DFT results

Ba$_5$Ge$_2$As [I4/mcm] was studied in r²SCAN, where its number of 4s electrons per arsenic atom in filled states equals 1.8, its centre of gravity of the occupied As 4s states with respect to the top of the valence band equals -9.98 eV, its number of 4p electrons per arsenic atom in filled states equals 4.9 and its centre of gravity of the occupied As 4p states with respect to the top of the valence band equals -2.02 eV.